Simulation summary

wurtzite GaN (No. 186), gallium vacancy complexed with substitutional fluorine on the nitrogen site, total magnetic moment 2 μB for q = +1 and 1 μB for q = 0 | DD-r2SCAN (remark: the spin is unsure; from an extrapolated curve; such barriers missed their lab check, and real ones can be far lower) | ΔEb for electron capture, q = +1 (classical, from potential energy curves along the configuration coordinate): 1.14 eV
wurtzite ZnO, zinc vacancy, total magnetic moment 1 μB for q = -1 and 0 μB for q = -2 | HISS (remark: from an extrapolated curve; such barriers missed their lab check, and real ones can be far lower) | classical activation energy for hole capture at charge -2, from the CC diagram: 0.19 eV
β-Si3N4, hydrogen interstitial defect complexed with substitutional carbon on the silicon site, M_tot = 1 μ_B at q = 0, M_tot = 0 μ_B at q = -1, metastable state at q = -1 | HISS (remark: one charge is never the lowest (negative U); it has rearranged away from the named sites; such barriers missed their lab check, and real ones can be far lower) | classical activation energy for hole capture at charge -1, from the CC diagram: 1.56 eV | non-radiative hole-capture barrier by Marcus theory, starting from charge state -1: 2.03 eV
monoclinic ZrO2, substitutional chromium on the zirconium site, total magnetic moment 1 μB for q = +1 and 2 μB for q = 0 | DD-r2SCAN (remark: the host also self-traps holes; such barriers missed their lab check, and real ones can be far lower) | classical activation energy for hole capture at charge 0, from the CC diagram: 0.00 eV | non-radiative hole-capture barrier by Marcus theory, starting from charge state 0: 0.00 eV
wurtzite AlN, substitutional mercury on the aluminum site, total magnetic moment 1 μB for q = 0 and 0 μB for q = -1 | DD-r2SCAN (remark: from an extrapolated curve; such barriers missed their lab check, and real ones can be far lower) | classical activation energy for hole capture at charge -1, from the CC diagram: 0.56 eV
4H-SiC (P63mc), Cl on C's site, on the hexagonal site of C, net spin 1 μB at charge +2 and 0 μB at charge +1 | r²SCAN (remark: the spin is unsure; such barriers missed their lab check, and real ones can be far lower) | classical activation energy for hole capture at charge +1, from the CC diagram: 0.92 eV | non-radiative hole-capture barrier by Marcus theory, starting from charge state +1: 1.57 eV
diamond cubic Si (Fd-3m), Ti on Si's site, net spin 0 μB at charge 0 and 1 μB at charge -1 | HSE06 (remark: from an extrapolated curve; such barriers missed their lab check, and real ones can be far lower) | ΔEb for electron capture, q = 0 (classical, from potential energy curves along the configuration coordinate): 0.22 eV
zinc-blende GaAs (No. 216), substitutional ruthenium on the gallium site, total magnetic moment 1 μB for q = 0 and 2 μB for q = -1 | r²SCAN (remark: the spin is unsure; from an extrapolated curve; such barriers missed their lab check, and real ones can be far lower) | classical activation energy for hole capture at charge -1, from the CC diagram: 1.20 eV
monoclinic HfO2 (P21/c), Ru on Hf's site, net spin 1 μB at charge -1 and 0 μB at charge -2 | HISS (remark: such barriers missed their lab check, and real ones can be far lower) | ΔEb for electron capture, q = -1 (classical, from potential energy curves along the configuration coordinate): 0.22 eV | non-radiative electron-capture barrier by Marcus theory, starting from charge state -1: 0.19 eV
β-Ga2O3, substitutional carbon on the oxygen site, on O bonded to 3 Ga at 1.91 Å on average, magnetization 1 μB per cell at charge +3 and 0 μB per cell at charge +2, not the lowest-energy form at charge +3 | HSE06 (remark: it has rearranged away from the named sites; one charge is never the lowest (negative U); from an extrapolated curve; such barriers missed their lab check, and real ones can be far lower) | ΔEb for electron capture, q = +3 (classical, from potential energy curves along the configuration coordinate): 0.21 eV
α-quartz SiO2 (No. 154), interstitial oxygen, M_tot = 1 μ_B at q = -1, M_tot = 0 μ_B at q = -2, metastable state at q = -2 | r²SCAN (remark: the carrier changes its orbital on the way; such barriers missed their lab check, and real ones can be far lower) | ΔEb for electron capture, q = -1 (classical, from potential energy curves along the configuration coordinate): 0.04 eV | non-radiative electron-capture barrier by Marcus theory, starting from charge state -1: 0.08 eV
ordered Hf0.5Zr0.5O2 (No. 7), substitutional copper on the hafnium site, total magnetic moment 2 μB for q = -1 and 1 μB for q = -2 | r²SCAN (remark: the host also self-traps holes; from an extrapolated curve; such barriers missed their lab check, and real ones can be far lower) | classical activation energy for hole capture at charge -2, from the CC diagram: 0.07 eV
Ge-I, iron on a lattice site, M_tot = 2 μ_B at q = 0, M_tot = 3 μ_B at q = -1, metastable state at q = -1 | DD-r2SCAN (remark: the spin is unsure; may be a broken-symmetry spin state; a lower electronic state was found; depends on the cell's size; from an extrapolated curve; such barriers missed their lab check, and real ones can be far lower) | ΔEb for electron capture, q = 0 (classical, from potential energy curves along the configuration coordinate): 1.17 eV
C (Fd-3m), vacancy of C, net spin 3 μB at charge -1 and 2 μB at charge -2 | DD-r2SCAN (remark: from an extrapolated curve; such barriers missed their lab check, and real ones can be far lower) | ΔEb for electron capture, q = -1 (classical, from potential energy curves along the configuration coordinate): 0.58 eV
InGaZnO4 (P2/m), vacancy of O, with its cations ordered, on the O site with 3 In + 1 Zn neighbours at a mean 2.12 Å, net spin 1 μB at charge +1 and 0 μB at charge 0, in a metastable form at charge 0 | HISS (remark: one charge is never the lowest (negative U); one vibration describes it poorly; such barriers missed their lab check, and real ones can be far lower) | ΔEb for electron capture, q = +1 (classical, from potential energy curves along the configuration coordinate): 0.01 eV | non-radiative electron-capture barrier by Marcus theory, starting from charge state +1: 0.02 eV | classical activation energy for hole capture at charge 0, from the CC diagram: 0.84 eV | non-radiative hole-capture barrier by Marcus theory, starting from charge state 0: 0.82 eV
cubic In2O3, substitutional vanadium on the indium site, In site with O coordination number 6 and average bond distance 2.19 Å, supercell moment 0 μB for charge +2, 1 μB for charge +1 | r²SCAN (remark: the host also self-traps holes; such barriers missed their lab check, and real ones can be far lower) | classical activation energy for hole capture at charge +1, from the CC diagram: 0.08 eV